{"compound": "CoCuFe2", "space_group": "P2/m", "method": "LDA (VWN)", "density of electronic states g(E) within roughly 0.2 eV on either side of the Fermi level [states/eV per atom]": 0.958, "Fermi velocity averaged over the Fermi surface [10⁵ m/s]": 2.679, "spin polarization ratio near the Fermi energy [%]": -48.89, "largest atomic spin magnetic moment [μ_B]": 2.467}